Simulation summary

Formula & Symmetry & Case & Method & Remark & Result \\
\hline
zinc-blende silicon carbide & - & C$_{Si}$-C$_{Si}$ pair, 3C polytype, charge +1, spin 1/2, about Cs symmetry, nucleus: Si with 4 C at 1.88 to 1.92 Å, 4.3 Å from the atom with the most spin & r²SCAN on HSE06 geometries & - & integrated spin magnetization in the atom's Voronoi volume 0.011 electrons \\
layered hexagonal AlN (flatness imposed) with an As content of 2.08% on the anion sublattice & - & fully relaxed Al$_{48}$N$_{47}$As supercell & r²SCAN+rVV10 & not checked against measurements & energy difference from the wurtzite phase, E − E$_{wurtzite}$ 249.8 meV per formula unit \\
Si-Si bond cleavage in SiH(SiH$_3$)$_2$-SiH$_3$ (a cluster model of silicon) by HF$_2$⁻ in aqueous solution & - & 4 additional explicit water molecules, 1 M etchant, associative mechanism & LC-ωPBE-D3(BJ)/SMD//B3LYP-D4 & this method missed its lab check & maximum Gibbs energy rise from the reactants or any minimum to a later transition state at 25 °C 134.5 kJ/mol; log10 of the Eyring rate constant per bond (s⁻¹) at 25 °C and 1 M etchant -10.8 \\
Ru(0001) covered by a quarter monolayer of hcp-hollow O in a (2×2) structure & - & gain peak (mostly the C-H stretch of CH3 bonded to N; the highest in wavenumber of 3 such) in the infrared difference spectrum (after less before, reacting groups only, field normal to the surface, 20 cm-1 line width) of the step Hf(NMe2)4 → Hf(NMe2)3* + NMe2*, cell covering 1.0 square nanometres & r²SCAN+rVV10 & such values missed their lab check in r2SCAN+rVV10; the product may have lower forms & harmonic vibrational wavenumber ν̃ 2946 cm-1 \\
amorphous phase of InGaZnO$_4$ (3 K/ps quench) & - & O atom (bonded to 3 In and 1 Ga; 2.72 Å from the defect) at an O vacancy with one H 3.7 Å away (charge -1; as H on metal; the missing O was bonded to 1 In, 1 Ga and 2 Zn; the metals nearest to the vacant site are Ga at 1.2 Å, Ga at 1.7 Å, Ga at 2.8 Å, Zn at 3.0 Å and In at 3.3 Å) & LAK on r²SCAN geometries & such values missed their lab check; a learned potential made the glass; it may ionize in a larger cell; metals trap two of the electrons, and in HSE06 such forms are almost never as stable as charge +1; the sign means little, as η is near 1 & nuclear quadrupole coupling constant C_Q of ¹⁷O -1.82 MHz \\
aqueous cleavage of the Al-O bond of Al(OH)2(H2O)-OSi(OH)3 (a cluster model of a silicate of Al) by acetic acid & - & 3 extra explicit H2O, [etchant] = 1 M, incoming ligand coordinates to the metal first & r²SCAN-D4/SMD//B3LYP-D4 & this method missed its lab check; in ωB97M-V/SMD it lies below a neighboring minimum, so is no barrier from that side; includes the metal's uptake of water; the metal may hold too few waters; forms with a further bridge, which can be much lower, were left out & Gibbs free energy change from the isolated reactants to the second transition state (hydrogen transfer) at 25 °C -21.7 kJ/mol \\
isolated ZnO(0001) slab of 7 cation planes built from the P6_3mc wurtzite phase & - & 2×2 surface cell, positive face with 2 OH⁻ added, negative face with 2 H⁺ added, 1 Mg replacing Zn per 36 Å² cell, located in the negative face's outermost cation layer & r²SCAN+rVV10 & not checked against measurements; sensitive to the arrangement of H; the k-mesh can miss a band edge & IP of the P+ surface 4.26 eV; ionisation energy I of the surface with negative bound charge 4.58 eV; electron affinity χ of the positively poled surface 3.00 eV; EA of the negatively polarized surface 3.32 eV; calculated E$_{gap}$ (counting any surface states) 1.26 eV \\
non-crystalline Al$_2$O$_3$ with F, in reconstructed form & - & one impact of a neutral 50 eV Ar atom, normal incidence, aim point 0.1 Å from the highest-lying Al, line–atom distances 0.84 Å (F, 1.3 Å above top) and 0.10 Å (Al, at top), 0 K slab & r²SCAN molecular dynamics & one trajectory, not a mean; a learned potential made the glass & max. recoil energy (target F atoms) 20.90 eV \\
cubic copper & Fm$\bar{3}$m, #225 & Mo-Ti pair (Mo on Cu's site and Ti on Cu's site), 108-site cell, d$_{pair}$ = 3.60 Å, site-to-site distance 3.57 Å, 4 host neighbors in common & r²SCAN & - & Mo magnetic moment 0.01 Bohr magnetons; Ti magnetic moment 0.00 Bohr magnetons \\
the aqueous half-reaction [Cu(C5H7O2)2(H2O)] + e⁻ ⇌ [Cu(C5H7O2)2]⁻ + H2O & - & ligand, in any protonation state: acetylacetonate & r²SCAN-D4/SMD//B3LYP-D4 with 12 explicit outer waters & the method's mean absolute error on like measurements is 0.30 V & standard electrode potential vs SHE -0.59 V \\
unsupported (110) slab of rutile TiO$_2$ (space group P42/mnm) containing 6 cation layers & - & 2×1 cell, bare, doped with 2 N for O and 1 O vacancy per 38 Å² cell, dopants in the middle layers & r²SCAN+rVV10 & not checked against measurements; the k-mesh can miss a band edge & ionization potential (IP) at the face with the higher vacuum level 7.65 eV; lower of the two faces' vacuum levels minus the valence band edge energy 7.45 eV; electron affinity (E$_{vac}$ − E$_C$), higher-E$_{vac}$ face 5.50 eV; E$_{EA}$ on the low-vacuum-level side of the slab 5.30 eV; calculated E$_{gap}$ (counting any surface states) 2.15 eV \\
(Si, Ti)-codoped t-ZrO$_2$ (P42/nmc) with dopants on 3.12% and 3.12% of cation sites, respectively & - & zero stress, one Zr$_{30}$SiTiO$_{64}$ special quasirandom structure (SQS) & r²SCAN+rVV10 & not checked against measurements & isotropic aggregate bulk modulus, (K$_V$ + K$_R$)/2 185 GPa; VRH shear modulus 51 GPa \\
cubic Y2O3 & Ia-3 & N on O's site next to Si on Y's site, in its lowest form at each charge & HSE06 & not checked against measurements & lowest principal value of the defect elastic dipole, q = -2, Fermi energy at the valence-band maximum (expansion positive) -3.4 eV; median eigenvalue of P$_{ij}$ for q = -2 and E$_F$ = E$_v$ (positive = lattice expansion) -1.0 eV; maximum eigenvalue of the elastic dipole tensor P$_{ij}$ for q = -2 and E$_F$ = E$_{VBM}$ (positive = expansive) 12.6 eV \\
BSG dielectric containing four boron atoms per 15 silicon atoms (represented by Si$_{30}$B$_8$O$_{72}$) & - & reaction B-O + HCl → B-Cl + H-O of one molecule with one B-O bond, attack at the B of one BO3 unit, 1.37 Å bond picked for low final-state energy, leaving O shared by 2 B with a bridging angle of 130° & transition-state theory on r²SCAN+rVV10 & not checked against measurements; the glass is a bond-switching model; no tunnelling or back reaction & lg A at 25 °C (prefactor A in s⁻¹, incl. ZPVE contribution) 12.3; base-10 logarithm of the unimolecular rate constant in s⁻¹ for reaction of the pre-reactive complex at 400 °C 4.3; base-10 logarithm of the per-bond reaction rate in s⁻¹ under equilibrium with the gas phase (p = 1 bar, T = 400 °C) 1.4; lg A at 400 °C (prefactor A in s⁻¹, incl. ZPVE contribution) 11.7; base-10 logarithm of the unimolecular rate constant in s⁻¹ for reaction of the pre-reactive complex at 900 °C 7.3; base-10 logarithm of the per-bond reaction rate in s⁻¹ under equilibrium with the gas phase (p = 1 bar, T = 900 °C) 3.4 \\
c-indium oxide & - & Cr diffusing interstitially, path: the lowest for long-range travel, charge +3 & r²SCAN & depends on the cell's size; a rival form or path lies close; the supercell may bias an open shell's anisotropy; not checked against measurements & strain derivative of the migration barrier for biaxial strain in the (001) plane (tensile positive), minimum over orientations -260 meV/%; highest slope of migration energy vs. tensile biaxial strain in the (001) plane among hop orientations 97 meV/%; smallest signed change in migration barrier per unit tensile strain over all orientations, uniaxial stress along [110] -135 meV/%; highest change in migration barrier per unit tensile strain over all orientations, uniaxial stress along [110] 145 meV/% \\
interstitial hydrogen in amorphous indium tin zinc oxide (In:Sn:Zn = 3:1:2) & - & realization no. 2 of the 145-atom cell & HSE06 (relaxed in HSE06) + transition-state theory with r²SCAN prefactors & a learned potential made the glass; the activation energy is too high, to judge by measurements on In-Ga-Zn oxides & log10 D (cm²/s) at 100 °C, q = +1 -15.1; log10 D (cm²/s) at 200 °C, q = +1 -12.4; log10 D (cm²/s) at 300 °C, q = +1 -10.6; log10 D (cm²/s) at 400 °C, q = +1 -9.4 \\
clean platinum (111) surface & - & reaction SiCl4 → SiCl3* + Cl* (dissociative adsorption), cell cross-section 1.07 nm² parallel to the surface & r²SCAN+rVV10 & this method missed its lab check on barriers; its electronic state is in doubt & transition-state energy relative to the adsorbed state 0.02 eV; apparent barrier referenced to separated reactants -0.64 eV; energy barrier of the reverse step 1.05 eV; overall activation energy, largest rise from any state to a later one 0.02 eV \\
zinc selenide & - & Re$_{Zn}$ & r²SCAN with HSE06 band edges & - & lowest stable charge state 0.00 e \\
α-cristobalite SiO$_2$(101) with single silanols (one OH per surface Si) at 4.9 per nm² & - & reaction O-Ge(OEt)3* + Sb(SiMe3)3 → O-Ge(OEt)2(Sb(SiMe3)2)* + SiMe3(OEt) (ligand swap with a co-reactant; following O-H* + Ge(OEt)4 → O-Ge(OEt)3* + EtOH; the grafted Ge is bonded to one O of the surface), cell cross-section 1.63 nm² parallel to the surface & r²SCAN+rVV10 & not checked against measurements & adsorption energy before reaction (negative if bound) -0.75 eV; net reaction energy including product desorption, from separated reactants to separated products -1.08 eV; reaction energy for the lowest-energy site found, between separated reactants and separated products -1.34 eV; reaction energy from separated reactants to adsorbed products, before desorption -1.91 eV; energy needed to release the adsorbed product into the gas phase 0.83 eV \\
gaseous Ru(MeCp)(dmpd) & - & name: (2,4-dimethylpentadienyl)(methylcyclopentadienyl)ruthenium & binary-encounter-Bethe (BEB) theory on G0W0 levels//ωB97X-D3(BJ) & not checked against measurements & maximum total electron ionization cross section σ$_{max}$ 42.5 Å²; incident electron energy at maximum ionization cross section 70 eV \\
Co & Fm-3m & adsorbed atomic N on the (111) surface, unreconstructed, with the B step (close-packed, with a triangular microfacet), on the vicinal (332) surface with terraces 11.3 Å wide, one N per 7.3 Å of step, with N at the step, bonded to 1 Co of the terrace, 1 Co of the step's edge and 2 Co of the step's foot & RPBE on rescaled PBEsol geometries & - & N magnetic moment 0.1 Bohr magnetons \\
In-Ga-Zn oxide (amorphous, 3:1:1 metal atomic ratio) & - & O atom (bonded to 2 In, 1 Ga and 1 Zn; 3.38 Å from the defect) at an O vacancy with one H 2.1 Å away (charge -1; as H on metal; the missing O was bonded to 1 In and 3 Zn; the metals nearest to the vacant site are Zn at 1.6 Å, Zn at 1.9 Å, In at 2.0 Å, Zn at 2.7 Å and Zn at 3.3 Å) & r²SCAN & such values missed their lab check; a learned potential made the glass; it may ionize in a larger cell; metals trap two of the electrons, and in HSE06 such forms are almost never as stable as charge +1 & nuclear quadrupole coupling constant C_Q of ¹⁷O -2.28 MHz; electric field gradient asymmetry parameter 0.75 \\
reaction IrCp(CO)2* → IrCp(CO)* + CO* on Ir(111) precovered with 5.6 CO per nm² & - & 1.61 nm² of surface per periodic cell & RPBE//rev-vdW-DF2 & - & saddle-point energy with respect to the gaseous reactant 0.76 eV \\
wurtzite CdS (P63mc) with I on 2.78% of the S sites (5.5×10²⁰ cm⁻³) & - & periodic array of neutral dopants, at the undoped r2SCAN+rVV10 lattice, no spin-orbit coupling & TASK on r²SCAN geometries & the same calculation in HSE06 missed its lab check & calculated ΔE$_g$ (undoped host, same electron density, jellium background) -0.049 eV; absorption-edge blueshift for the pristine host with as many added electrons and a uniform compensating background 0.926 eV; m*$_e$,opt of the undoped host at matched carrier density with jellium compensation 0.394 m_0; intraband plasma frequency of the pure host at equal electron doping with a homogeneous neutralizing background 1.39 eV \\
reaction 2 Ni(dmap)2(g) + 4 SiHCl3(g) → Ni2Si(s) + 4 CH3N(CH3)CH2C(CH3)O(g) + 3 SiCl4(g) + 4 H2(g) & - & dmap: 1-dimethylamino-2-propoxide & r²SCAN+rVV10//rev-vdW-DF2 & this method missed its lab check, putting depositions too far uphill & reaction energy (electronic) 1.18 eV; reaction free energy at 200 °C with each gas at 1 bar -3.60 eV; reaction free energy at 300 °C with each gas at 1 bar -4.44 eV; reaction free energy at 400 °C with each gas at 1 bar -5.29 eV \\
germanium & - & Bi$_{Ge}$-As$_{Ge}$ pair, M$_{tot}$ = 1 μ_B at q = +1, M$_{tot}$ = 0 μ_B at q = 0 & DD-r²SCAN & one charge is never the lowest (negative U); it has rearranged away from the named sites; the carrier changes its orbital on the way; one vibration describes it poorly; such barriers missed their lab check, and real ones can be far lower & classical barrier to hole trapping by the defect in charge state 0, from configuration-coordinate curves 0.11 eV \\
trigonal tantalum hemicarbide & P$\bar{3}$m1, #164 & F trapped at a vacancy of Ta, F adjacent to 3 Ta & r²SCAN & - & d$_{min}$(F-Ta) 2.18 Å; distance from F to the nearest ideal Ta lattice site (vacant) 1.30 Å \\
TS1 structure on the aqueous-phase pathway for Si–O scission of Si(OSiH$_3$)(OH)$_2$-OSiH$_3$ (a molecular model of SiO$_2$) by the OH⁻ anion & - & 2 further explicit waters, etchant at 1 mol/L, associative path; at this point: Si-O forms and H transfer & B3LYP-D4/C-PCM & - & Si–O distance to the leaving group 1.673 Å; unsigned wavenumber of the imaginary mode 192 cm-1; Si-O distance (forming bond) 2.377 Å; angle of the bond being formed to the leaving-group bond 175 ° \\
diamond (carbon) & - & H$_{i}$-S$_{C}$ pair, M$_{tot}$ = 1 μ_B at q = 0, M$_{tot}$ = 0 μ_B at q = -1 & DD-r²SCAN & such values missed their lab check & PL FWHM (0 K, hole capture, initial charge -1) 0.35 eV \\
TaB2 & P6/mmm & interstitial Na & PBEsol on r²SCAN geometries & not checked against measurements; it pushes an atom of B off its site & dissolution energy of Na, referenced to bulk Na 11.85 eV \\
hydroxylated monoclinic ZrO$_2$($\bar{1}$11) surface (4.5 bridging OH/nm²) & - & surface O atom (bonded to H and 2 Zr; donating an H bond to O; 0.3 Å below the adsorbate-free surface's top heavy atom) beside intact adsorbed SiMe3(OEt), surface concentration Γ = 0.75 nm⁻² & PBEsol ΔSCF on r²SCAN+rVV10 geometries & its lab check passed, but had no case like this; a bond of the surface opens & O 1s binding energy (referenced to the vacuum level of the adsorbate-free surface, calibrated to one measured line) 535.57 eV; O 1s chemical shift referenced to the substrate's own O 1s line 0.74 eV \\
In-Ga-Zn oxide (amorphous, 1:1:4 metal atomic ratio) & - & O atom (neighbours Zn at 1.84 Å (which has 3 O), Zn at 1.96 Å (5 O), In at 2.13 Å (5 O)), pristine structure from quench run 5, 1 eV line broadening, absolute energy scale set by the measured peak of ZnO & r²SCAN with half a core hole & not checked against measurements; a learned potential made the glass & oxygen K-edge photoabsorption cross section at peak 1 of 3 1.17 Mb; O K-edge XAS intensity at the top of peak 2 of 3 (as a cross section) 0.88 Mb; O K-edge XANES intensity at the top of peak 3 of 3 (as a cross section) 0.45 Mb \\